Computed values

Within LDA, an SnS-type monolayer of SnSe (at -2% biaxial strain, in a form with no polar shift, on the polar form's lattice) (remark: not checked against measurements; it has no polar well) is found to have a total-energy difference E − E(polar) of 0.00 meV per 4-atom cell. an SnS-type monolayer of GeS (at +4% strain along the zigzag axis with the other axis held, in a form with the cell's two metals shifted opposite ways, on the polar form's lattice) was studied in r2SCAN+rVV10 (remark: not checked against measurements), where its total-energy difference E − E(polar) equals 226.80 meV per 4-atom cell.